DFT results

r²SCAN predicts that a (110) slab of Ru<sub>2</sub>FeSi (Fm-3m) (Ru<sub>2</sub>FeSi-terminated, with Ru<sub>2</sub>FeSi beneath) has a tensile surface stress averaged over directions of 3.4 N/m.

r²SCAN predicts that a (102) slab of LiCaSi<sub>2</sub> (Pnma) (Ca-terminated, with Ca and Li beneath) has a tensile surface stress averaged over directions of 0.1 N/m.

r²SCAN predicts that a (100) slab of La<sub>2</sub>Ni<sub>2</sub>Al (C2/c) (La-terminated, with Ni beneath) has a tensile surface stress averaged over directions of 1.3 N/m.

r²SCAN predicts that a (10-1) slab of Nb<sub>2</sub>Se<sub>3</sub> (P2<sub>1</sub>/m) (Se-terminated, with Se and Se beneath) has a tensile surface stress averaged over directions of 0.7 N/m.

r²SCAN predicts that a (010) slab of alpha-vanadium hemicarbide (V<sub>2</sub>C-terminated, with V<sub>2</sub>C beneath) has a tensile surface stress averaged over directions of 1.0 N/m.

r2SCAN+U predicts that a (010) slab of Dy<sub>2</sub>Co(SO<sub>4</sub>)<sub>2</sub>(TeO<sub>3</sub>)<sub>2</sub> (P-1) (O-terminated, with O and OTe beneath) (remark: 4f levels left out) has a tensile surface stress averaged over directions of 0.4 N/m.

r²SCAN predicts that a (100) slab of Ru<sub>2</sub>AlSn (Fm-3m) (terminated by half a plane of AlSn, with 2 Ru beneath) has a tensile surface stress averaged over directions of 1.9 N/m.

r2SCAN+rVV10 gives a (11-20) slab of cadmium monosulfide (P6<sub>3</sub>mc) (CdS-terminated, with CdS beneath) a tensile surface stress averaged over directions of 0.2 N/m.

r2SCAN+rVV10 predicts that a (021) slab of Ca<sub>3</sub>Bi<sub>2</sub>O (Cmcm) (Bi-terminated, with Ca beneath) has a tensile surface stress averaged over directions of 0.9 N/m.

r2SCAN+U predicts that a (10-1) slab of La<sub>2</sub>MnVO<sub>6</sub> (P2<sub>1</sub>/c) (O-terminated, with O and O beneath) has a tensile surface stress averaged over directions of 0.3 N/m.

r²SCAN gives the (001) surface of Sc4C2As (Cmcm) (ending in half a plane of ScAs over Sc) a tensile surface stress averaged over directions of 0.5 N/m.

r2SCAN+rVV10 gives a (001) slab of SrSn<sub>2</sub>Se<sub>3</sub> (Immm) (SnSe-terminated, with SrSe beneath) a tensile surface stress averaged over directions of -0.8 N/m.

r²SCAN predicts that a (110) slab of V<sub>3</sub>Te<sub>4</sub> (C2/m) (Te-terminated, with V and Te beneath) has a tensile surface stress averaged over directions of 0.1 N/m.

r2SCAN+U gives a (110) slab of Na<sub>4</sub>CoO<sub>4</sub> (P-1) (Na-terminated, with O beneath) a tensile surface stress averaged over directions of 0.2 N/m.

r2SCAN+rVV10 gives a (110) slab of β-caesium tin iodide (terminated by half a plane of Sn<sub>2</sub>I<sub>2</sub>, with I beneath) a tensile surface stress averaged over directions of 0.0 N/m.

r²SCAN gives a (100) slab of La<sub>3</sub>InO<sub>3</sub> (C2/m) (O-terminated, with In beneath) a tensile surface stress averaged over directions of 0.3 N/m.

r²SCAN gives the (111) surface of B2 YIn (Pm-3m) (ending in half a plane of In over Y) a tensile surface stress averaged over directions of 1.2 N/m.

r2SCAN+rVV10 gives the (10-2) surface of BiSbTe3 (P21/m) (ending in Te over BiTe, Sb and Te) a tensile surface stress averaged over directions of 0.3 N/m.

r²SCAN predicts that a (101) slab of BaZn<sub>2</sub>Al<sub>2</sub> (I4/mmm) (terminated by half a plane of Ba, with Al beneath) has a tensile surface stress averaged over directions of 0.9 N/m.

r²SCAN predicts that a (100) slab of MgPdSi (P2<sub>1</sub>/c) (Pd-terminated, with MgSi beneath) has a tensile surface stress averaged over directions of 0.7 N/m.

r²SCAN gives a (100) slab of LaRhSn<sub>2</sub> (Cmcm) (LaRhSn<sub>2</sub>-terminated, with LaRhSn<sub>2</sub> beneath) a tensile surface stress averaged over directions of 1.3 N/m.

r²SCAN predicts that the (10-10) surface of β-Nb2C (P-31m) (ending in half a plane of Nb2C over Nb2C) has a tensile surface stress averaged over directions of 0.8 N/m.

r²SCAN gives a (102) slab of Sc<sub>2</sub>PdCu (P4/mmm) (Sc<sub>2</sub>PdCu-terminated, with Sc<sub>2</sub>PdCu beneath) a tensile surface stress averaged over directions of 1.3 N/m.

r2SCAN+U gives a (001) slab of Ag<sub>2</sub>Co<sub>3</sub>(P<sub>2</sub>O<sub>7</sub>)<sub>2</sub> (P-1) (O-terminated, with Ag beneath) a tensile surface stress averaged over directions of 1.3 N/m.

r²SCAN gives a (001) slab of barium iron arsenide (I4/mmm) (terminated by half a plane of Ba, with As beneath) a tensile surface stress averaged over directions of 0.2 N/m.

r²SCAN gives a (110) slab of Zr<sub>8</sub>CN<sub>2</sub> (C2/m) (terminated by half a plane of C, with Zr beneath) a tensile surface stress averaged over directions of 2.3 N/m.

r²SCAN predicts that a (001) slab of HoAu<sub>2</sub> (I4/mmm) (Au-terminated, with Ho beneath) has a tensile surface stress averaged over directions of 1.4 N/m.

r2SCAN+rVV10 gives a (31-2) slab of ordered SnTe<sub>0.2</sub>Se<sub>0.8</sub> (C2/m) (Sn<sub>5</sub>TeSe<sub>4</sub>-terminated, with Sn<sub>5</sub>TeSe<sub>4</sub> beneath) a tensile surface stress averaged over directions of -0.4 N/m.

r²SCAN gives a (10-12) slab of MgHfZn<sub>4</sub> (P6/mmm) (Zn-terminated, with Zn and MgHf beneath) a tensile surface stress averaged over directions of 1.1 N/m.

r²SCAN predicts that the (100) surface of Cu2Sb (P4/nmm) (ending in Cu2Sb over Cu2Sb) has a tensile surface stress averaged over directions of 1.0 N/m.

r²SCAN predicts that a (001) slab of TiRh<sub>4</sub>In<sub>3</sub> (I4/mmm) (terminated by half a plane of In, with 2 Rh beneath) has a tensile surface stress averaged over directions of 0.4 N/m.

r²SCAN gives a (100) slab of Bi<sub>2</sub>NiO<sub>6</sub> (P4<sub>2</sub>/mnm) (terminated by 3 O, with Bi<sub>2</sub>Ni beneath) a tensile surface stress averaged over directions of 1.5 N/m.